Calculations on Pb2Hg2ZnTe5 in I-4m2 with DFT-PBEsol yield a formation energy per atom of -0.13 eV per atom.
With DFT-r2SCAN, we obtain for Hf₆Si₂BC in C2/m a formation energy per atom of -0.79 eV per atom.
With PET-OMat-S (machine-learned potential), we obtain for Al₃RuCo₄ in P4mm a formation energy per atom of -0.25 eV per atom.
Calculations on TiV2N in P4/nmm with PET-OMat-S (machine-learned potential) yield a formation energy per atom of -0.91 eV per atom.
With DFT-r2SCAN, we obtain for Sn₃Cd₅ in P4/mmm a formation energy per atom of 0.12 eV per atom.
Calculations on Al₅Co₂Ta in I4/mmm with TM yield a formation energy per atom of -0.45 eV per atom.
Calculations on GaLi₂RhSc₄ in R3̄m with MACE-MPA-0 (machine-learned potential) yield a formation energy per atom of -0.45 eV per atom.
Calculations on TaTi₃Se₈ in P3̄m1 with DFT-HSE06 (remark: doubtful: it includes the strain energy of another functional's geometry) yield a formation energy per atom of -1.18 eV per atom.
Calculations on Ni₂CoMo₃Si₃ in P3m1 with DFT-PBEsol yield a formation energy per atom of -0.02 eV per atom.
With DFT-HSE06, we obtain for In₅CdLa in P4/mmm a formation energy per atom of -0.30 eV per atom.
With DFT-PBEsol, we obtain for TiPo in P6₃/mmc a formation energy per atom of -0.05 eV per atom.
With PET-OMat-S (machine-learned potential), we obtain for PtPd2Al in P4/mmm a formation energy per atom of -0.66 eV per atom.